DFT results

P substituting for O (4-fold site) in barium niobium oxide (BaNb4O6) in #65 (site fraction 1/18) was studied in r²SCAN, where its density of states within about 0.4 eV of the Fermi energy equals 0.268 states/eV per atom. Within r²SCAN, Sc2ZnAl3 intermetallic in #166 is found to have a density of states within about 0.4 eV of the Fermi energy of 0.628 states/eV per atom. B substituting for N (site 1 of 5) in Hf3TiN4 in C2/m (1 in 24) was studied in HSE, where its density of states within about 0.4 eV of the Fermi energy equals 0.282 states/eV per atom. A neutral Y-on-Zn antisite in YIrZn intermetallic in #63 (36-atom supercell) was studied in r²SCAN, where its density of states within about 0.4 eV of the Fermi energy equals 0.454 states/eV per atom. A neutral Sc vacancy in Y3Sc3IrTe2 in P31m (27-atom cell) was studied in BLYP, where its density of states within about 0.4 eV of the Fermi energy equals 0.904 states/eV per atom. Within r2SCAN+rVV10, scandium manganese germanide (ScMnGe) in #157 is found to have a density of states within about 0.4 eV of the Fermi energy of 0.639 states/eV per atom, a spin polarization ratio near the Fermi energy of -34.06 % and a largest local spin magnetic moment μ_spin of 3.785 Bohr magnetons. Within r²SCAN, MnFeCo5 intermetallic in #10 is found to have a density of states within about 0.4 eV of the Fermi energy of 0.705 states/eV per atom, a spin polarization ratio near the Fermi energy of -58.82 % and a largest local spin magnetic moment μ_spin of 3.466 Bohr magnetons. Within HISS, LiMgWPd9 intermetallic in #139 is found to have a density of states within about 0.4 eV of the Fermi energy of 0.383 states/eV per atom and a mixing enthalpy with respect to P4/mmm Mg2WPd9 and P4/mmm Li2WPd9 of 2.607 meV per atom. Within r²SCAN, Bi substituting for P in MnP-type WP in Pnma (1 in 16) is found to have a density of states within about 0.4 eV of the Fermi energy of 0.470 states/eV per atom. Within r²SCAN, a neutral vacant Ag site (site 4 of 6) in silver indium antimonide (Ag15In4Sb) in #123 (40-atom supercell) is found to have a density of states within about 0.4 eV of the Fermi energy of 0.298 states/eV per atom. Pt substituting for Pd (4-fold site) in Ba2YPd3Sb4 in C222 (1 in 9) was studied in HISS, where its density of states within about 0.4 eV of the Fermi energy equals 0.295 states/eV per atom. Within GGA-PBEsol, Cu substituting for Mn in CrMnPd6 intermetallic in #123 (site fraction 1/4) is found to have a density of states within about 0.4 eV of the Fermi energy of 1.194 states/eV per atom, a spin polarization ratio near the Fermi energy of 33.23 %, a cell spin magnetic moment of 22.21 Bohr magnetons and a largest local spin magnetic moment μ_spin of 3.895 Bohr magnetons. A neutral vacant Nb site (site 5 of 5) in Nb12PtSn3 intermetallic in #47 (32-atom supercell) was studied in HSE, where its density of states within about 0.4 eV of the Fermi energy equals 0.748 states/eV per atom. Pb substituting for Ir (site 2 of 2) in FeIr3 intermetallic in #123 (site fraction 1/24) was studied in GGA-PBEsol, where its density of states within about 0.4 eV of the Fermi energy equals 1.091 states/eV per atom, its spin polarization ratio near the Fermi energy equals 2.52 % and its largest local spin magnetic moment μ_spin equals 2.438 Bohr magnetons. Within HSE, zirconium gallium oxide (Zr3GaO) in #63 is found to have a density of states within about 0.4 eV of the Fermi energy of 0.411 states/eV per atom. Se substituting for O (site 2 of 2) in potassium strontium niobium oxide (KSrNb2O6) in #65 (site fraction 1/18) was studied in OFR2, where its density of states within about 0.4 eV of the Fermi energy equals 0.198 states/eV per atom.